According to DFT-HSE06, trigonal H9 Li1 Mg2 Ni3 (#164) (remark: doubtful: it includes the strain energy of another functional's geometry) has a mixing enthalpy with respect to Pm-3m LiNiH3 and Pm-3m MgNiH3 of -19.22 meV per atom.